DFT results

| Formula | Symmetry | Case | Method | Remark | Result |
|---|---|---|---|---|---|
| 4H-SiC | No. 186 | Mg_{Si}–Mg_{Si}, hk configuration on the Si sublattice, M = 5 μB (q = +1) and 4 μB (q = 0), metastable geometry in the 0 charge state | DD-r²SCAN | the spin is unsure; the carrier changes its orbital on the way; such barriers missed their lab check, and real ones can be far lower | classical activation energy for hole capture at charge 0, from the CC diagram 0.02 eV; Eb (Marcus), hole capture, q = 0 0.01 eV |
| OH-terminated amorphous InGaZnO4 (6.9 OH nm⁻²) | - | band of the antisymmetric deformation of CH3 bonded to C (6 modes per cell) at the reacting site after the step O-H* + Si(OEt)4 → O-Si(OEt)3* + EtOH, cell covering 1.2 square nanometres | rev-vdW-DF2 | such values missed their lab check in r2SCAN+rVV10; one small patch, and a learned potential made the glass; the product may have lower forms | intensity-weighted mean harmonic frequency 1432 cm⁻¹ |
| Rh_n (n = 4) on an α-cristobalite SiO2(101) slab carrying 4.9 surface NH2 groups/nm² | - | lowest-energy structure found, unreacted with the surface | HSE06+D3(BJ)//r²SCAN+rVV10 | the same calculation in r2SCAN+rVV10 missed its lab check; may include a change of the surface itself; rests on an intact structure that is metastable against reacting with the surface; the program warned about an electronic state; the surface is metastable, as it has a lower form | island binding energy per atom with respect to well-separated adatoms (> 0 if bound) 0.45 eV; energy released per atom on forming the adsorbed cluster from free gas-phase atoms (positive if exothermic) 2.45 eV; E_2 + E_2 − EN (adsorbed clusters, N the total number of atoms) 0.18 eV |
| shorted MIM capacitor with a wurtzite Al0.67Sc0.33N(0001) dielectric and Pt(111) electrodes | - | 8 cation planes thick, ordered alloy with zigzag chains of the rarer cation, fcc Pt strained to fit the film, single domain, with 1/3 O added for each outermost cation at its top interface, polarized toward the top interface, planes counted from the interface that the polarization points away from | r²SCAN+rVV10 | not checked against measurements; an interface reacted | out-of-plane polar off-centering of cations relative to anions in cation plane 7 0.46 Å; out-of-plane polar off-centering of cations relative to anions in cation plane 8 -0.11 Å |
| the aqueous oxidation of the Si-H bond of Si(SiH3)3-H (a cluster model of silicon) by HO2⁻ | - | 1 further explicit water, etchant at 1 mol/L, multistep oxidation | ωB97M-V/SMD//B3LYP-D4 | this method missed its lab check; in ωB97M-V/SMD it lies below a neighboring minimum, so is no barrier from that side; with so few waters the separated reactants lie too high, so the etchant seems too reactive | Gibbs free energy of the first transition state (Si-O bond formation) relative to the separated reactants at 25 °C 25.6 kJ mol⁻¹ |
| monoclinic ZrO2 | - | F_{i}–Ti_{Zr}, charge -2, spin 1/2, about C1 symmetry, nucleus: F with 3 Zr at 2.21 to 2.38 Å and 5 O at 2.30 to 2.53 Å, part of the defect, 3.26 Å from the atom with the most spin | PBEsol on HSE06 geometries | in a test radical the isotropic part was over 25% off the all-electron value | ¹⁹F isotropic hyperfine interaction A_iso 4.91 MHz; anisotropic ¹⁹F hyperfine constant b (A∥ = a + 2b) 3.47 MHz |
| amorphous form of Ga2O3 | - | O atom (bonded to 3 Ga; 2.39 Å from the defect) at an O vacancy (charge +2; the missing O was bonded to 3 Ga; nearest metals Ga at 1.9 Å, Ga at 2.2 Å, Ga at 2.9 Å, Ga at 3.0 Å and Ga at 3.2 Å) | r2SCAN meta-GGA | not checked against measurements; a learned potential made the glass; includes a lasting rearrangement of the glass; without the cell's charged background, about 0.2 eV higher per unit of positive charge; with the core hole its sign may differ | ΔEB(O 1s, initial state) with respect to the pristine-film O average 0.97 eV; O 1s binding energy shift without final-state effects, relative to the same atom in the absence of the defect 0.49 eV |
| PH3-adsorbed slab of hydroxylated tetragonal SrTiO3(001), SrO-ended, with 3.3/nm² OH bridging pairs of Sr and 3.3/nm² lattice OH | - | undissociated, 0.83 molecules/nm² | RPBE-D3//r²SCAN+rVV10 | not checked against measurements; the real surface's reconstruction is left out; the surface is metastable, as it has a lower form | adsorbate binding energy Eb (more negative = stronger binding) -0.40 eV |
| p(2×2)-reconstructed clean Si(100) with buckled dimers | - | one impact of a neutral 25 eV Br atom, 0 K slab, normal-incidence trajectory whose line lies 1.79 Å from one Si at the top and 0.84 Å from another Si 1.4 Å under the top | PBEsol molecular dynamics | not checked against measurements; one trajectory, not a mean | relaxed depth d of the Br that remains, measured down from the host's highest atom 2.2 Å; number of slab bonds broken and not re-formed between the remaining atoms after relaxation 11; N_new, new bonds in the slab between remaining atoms after relaxing 22 |
| amorphous 2:1:1 indium-gallium-zinc oxide | - | O atom (bonded to 1 In and 2 Ga; 2.60 Å from the defect) at interstitial H (charge -1; as H on metal; nearest metals Ga at 1.6 Å, In at 2.6 Å, Ga at 2.7 Å, Zn at 2.7 Å and Ga at 2.8 Å) | HSE06 on r²SCAN geometries | such values missed their lab check; a learned potential made the glass; usually not the lowest form at this charge; the sign means little, as η is near 1 | nuclear quadrupole coupling constant C_Q of ¹⁷O -3.82 MHz |
| amorphous Ga-Zn-O with Ga:Zn = 1:2 | - | O atom (bonded to 4 Zn; 2.85 Å from the defect) at an O vacancy holding one H (charge -1; as H on metal; the missing O was bonded to 1 Ga and 3 Zn; nearest metals Zn at 1.3 Å, Ga at 1.7 Å, Zn at 2.0 Å, Zn at 2.1 Å and Zn at 3.2 Å) | r2SCAN meta-GGA | such values missed their lab check; a learned potential made the glass; it may ionize in a larger cell; metals trap two of the electrons, and in HSE06 such forms are almost never as stable as charge +1 | nuclear quadrupole coupling constant C_Q of ¹⁷O 5.79 MHz; electric field gradient asymmetry parameter 0.11 |
| amorphous 1:3:2 indium-gallium-zinc oxide | - | O atom (neighbours Ga at 1.82 Å (which has 4 O), Ga at 1.88 Å (4 O), Zn at 1.96 Å (3 O); 2.97 Å from the defect) at an O vacancy (charge 0; the missing O was bonded to 1 In and 2 Zn; nearest metals Zn at 1.8 Å, In at 1.8 Å, Zn at 1.8 Å, In at 3.4 Å and In at 3.4 Å), convolved with a 1 eV broadening function, energies calibrated on the observed peak of ZnO | r²SCAN with a full core hole | not checked against measurements; a learned potential made the glass | O K-edge absorption intensity at the top of peak 1 of 2 (as a cross section) 1.07 Mb; O K-edge XAS peak cross-section (peak 2 of 2) 1.00 Mb |
| one O2 molecule on free-standing monolayer 1H-MoS2 with a hole of one ring (three Mo and three S columns) | - | - | r²SCAN+rVV10 | r2SCAN+rVV10 missed its lab check on the few such cases measured; the empty sheet may be in a higher spin state; one such state, which may not be the lowest | E(dissociated, chemisorbed) − E(free gas + sheet) -6.93 eV |
| pristine copper (111) surface | - | one impact of a neutral 25 eV F atom, 0° incidence along the surface normal, b = 0.71 Å and b = 1.90 Å for two top-layer Cu atoms, Ts = 0 K | RPBE molecular dynamics | not checked against measurements; one trajectory, not a mean | no. of slab bonds still broken at the end 0.00 |
| cubic GaSb | No. 216 | recoiling Ga atom, 4 Sb nearest neighbours, 144-atom supercell at 0 K, initial velocity ~3° from [111] and 3° from the vector to one of those neighbours, aimed to miss the Sb atom 2.6 Å ahead by 0.1 Å | r²SCAN molecular dynamics | not checked against measurements; the pseudopotentials are a few % off in the closest collision; from the kinematics of one head-on collision with a free atom | threshold H ion energy for any lasting displacement damage 244 eV; threshold He ion energy for any lasting displacement damage 66.7 eV; threshold B ion energy for any lasting displacement damage 29.5 eV; threshold F ion energy for any lasting displacement damage 20.4 eV; threshold Ar ion energy for any lasting displacement damage 14.8 eV; threshold As ion energy for any lasting displacement damage 13.7 eV |
| Si–Si bond cleavage by water in the Si cluster model Si(OH)3-SiH2SiH3 in the aqueous phase | - | associative route in pure H₂O, 3 explicit waters in addition to the reactants | ωB97M-V/SMD//B3LYP-D4 | this method missed its lab check; the change with temperature is unreliable | Δ‡G at 80 °C (greatest increase from the reactants or any preceding local minimum) 100.2 kJ mol⁻¹; per-bond log10 TST rate (rate in s⁻¹) in water alone at T = 80 °C -2.0; Δ‡G at 160 °C (greatest increase from the reactants or any preceding local minimum) 115.0 kJ mol⁻¹; per-bond log10 TST rate (rate in s⁻¹) in water alone at T = 160 °C -0.9 |
| fluorinated α-Al2O3(0001) with 10.2 F/nm² | - | ligand transfer F* + AlCl(CH3)2 → CH3* + AlFCl(CH3), which hands CH3 to a top Al atom (originally bonded to 2 O and 2 F; already with 2 CH3 in place of as many F), simulation cell with a 1.37 nm² cross-section parallel to the surface | transition-state theory on HSE06-D3(BJ)//r²SCAN+rVV10 | r2SCAN+rVV10 missed its lab check on barriers; a lower path may exist; the barrier may be largely the molecule's release from another site; the products lie above the transition state; the starting surface has a lower form | log10 of the kinetic constant in s⁻¹ for the adsorbed molecule passing over the barrier at 150 °C -21.8; log10 of the kinetic constant in s⁻¹ for the adsorbed molecule passing over the barrier at 250 °C -15.4; log10 of the kinetic constant in s⁻¹ for the adsorbed molecule passing over the barrier at 350 °C -11.1 |
| monoclinic HfO2, space group P21/c, with Sc on 3.12% and P on 3.12% of cation sites | - | 0 GPa, Hf30ScPO64 quasirandom supercell, single configuration | r²SCAN+rVV10 | not checked against measurements | total energy relative to the ferroelectric orthorhombic phase (Pca21) -41.9 meV per formula unit |
| the reaction Al(acac)(CH3)* → Al(acac)* + CH3* on Rh(100) | - | acac: acetylacetonate | harmonic transition-state theory on r²SCAN+rVV10//rev-vdW-DF2 | the same calculation in rev-vdW-DF2 missed its lab check on barriers | log10 of the forward rate constant in s⁻¹ at 200 °C 5.4; log10 of the forward rate constant in s⁻¹ at 300 °C 6.5; log10 of the forward rate constant in s⁻¹ at 400 °C 7.3; log10 of the reverse rate constant in s⁻¹ at 300 °C, per site at unit coverages 8.0 |
| β-Si3N4(0001) with NH2 and NH coverages of 6.0 and 6.0 nm⁻² | - | etch step (*N)GeF3 + HF(g) → *NH + GeF4(g) (HF breaking the last Ge-N back bond; once the site has reacted with 2 HF; Ge in place of the reacting Si atom; the site also has a dative bond to *NH; the site also has a dative bond to *NH2), computational cell spanning 1.50 nm² in the surface plane | r²SCAN+rVV10 | the reference surface relaxed to a lower form | ΔZPE for reactant adsorption 0.05 eV |
| bixbyite In2O3 | - | V_{In}–Ga_{In}, In sites: CN = 6 to O, d_avg = 2.18 Å, and CN = 6 to O, d_avg = 2.19 Å, M = 1 μB (q = -2), 0 μB (q = -3), metastable at q = -2 | DD-r²SCAN | one charge is never the lowest (negative U); such values missed their lab check | ΔE_rel at q = -2, initial geometry q = -3 1.12 eV; electron–phonon coupling strength (Huang–Rhys factor) in charge state -2, from the geometry of charge state -3 35; ħω_eff, charge state q = -2, along the -2/-3 configuration coordinate 28 meV; ΔE_rel at q = -3, initial geometry q = -2 1.25 eV; electron–phonon coupling strength (Huang–Rhys factor) in charge state -3, from the geometry of charge state -2 35; ħω_eff, charge state q = -3, along the -2/-3 configuration coordinate 33 meV |
| rupture of the silicon–oxygen bond of the low-k organosilicate model compound Si(CH3)F2-OSiH3 by the OH⁻ anion in an aqueous medium | - | associative attack at 1 molar etchant, with 3 more water molecules included explicitly | ωB97M-V/SMD//B3LYP-D4 | this method missed its lab check | free energy of the pre-reaction complex with respect to the isolated reactants at 25 °C 36.6 kJ mol⁻¹; free energy of TS1 (Si–O formation with H transfer) relative to the isolated reactants at 25 °C 39.9 kJ mol⁻¹; ΔGIM relative to the sum of the isolated reactants (adduct intermediate, T = 25 °C) -30.5 kJ mol⁻¹; ΔG‡(TS2) with respect to the separated reactants for Si–O bond scission at 25 °C 20.6 kJ mol⁻¹; Gibbs energy ΔG of the post-reactive complex relative to the reactants at infinite separation (25 °C) -15.4 kJ mol⁻¹ |
| Ge(111) surface with each topmost Ge atom bonded to one H atom | - | etch step Cl2(g) → Cl (on a further Ge) + Cl (on the site's neighbour Ge), with the surface's Ge-Ge and Ge-Ge parted, and Ge-H formed (the first reaction of Cl2 near the Ge-Ge back bond of (*Ge)3GeH), computational cell spanning 1.25 nm² in the surface plane | transition-state theory on HSE06-D3(BJ)//r²SCAN+rVV10 | r2SCAN+rVV10 missed its lab check on barriers; a lower path may exist; another bond may react more easily; its electronic state is in doubt | log10 reaction rate (s⁻¹ per free site, from gas, 1 Torr, 25 °C) -7.8; log10 reaction rate (s⁻¹ per free site, from gas, 1 Torr, 250 °C) -3.3; log10 reaction rate (s⁻¹ per free site, from gas, 1 Torr, 600 °C) -0.8; log base 10 of the per-second reaction rate constant of the adsorbed species at 25 °C -1.6; log base 10 of the per-second reaction rate constant of the adsorbed species at 250 °C 4.4; log base 10 of the per-second reaction rate constant of the adsorbed species at 600 °C 7.6 |
| interstitially dissolved F in the subsurface region of RuAl(110) terminated by Al and Ru | - | 8 F adatoms per cell (10.5 nm⁻²), the most weakly bound one moved to its preferred site between 2.15 and 4.3 Å deep while the rest remain adsorbed | rev-vdW-DF2 | metastable, as a structure with a displaced host atom lies over 1 eV lower | Δr_max of the host atoms (due to all F in the cell) 0.87 Å; lattice distortion energy of the host per cell, induced by all F atoms together 3.18 eV |